Task: estimate the CCSD(T)-corrected RPA+rSE//r2SCAN+rVV10 result for H₂S/a-SiO₂ (dried surface, strained exposed Si, 1.4 free OH nm⁻²) (associative (non-dissociative) adsorption at 0.69 nm⁻²) (remark: this method missed its lab check; one small patch, and a learned potential made the glass; the surface is metastable, as it has a lower form).
Answer: E_ad (negative values indicate attraction to the surface) -0.42 eV

Q: What does rev-vdW-DF2 give for SiMe4 adsorbed on Ru(0001), with a quarter layer of O in hcp hollows (2×2) (associative (non-dissociative) adsorption at 0.99 nm⁻²) (remark: not checked against measurements)?
A: The E_ad (negative values indicate attraction to the surface) is -0.65 eV.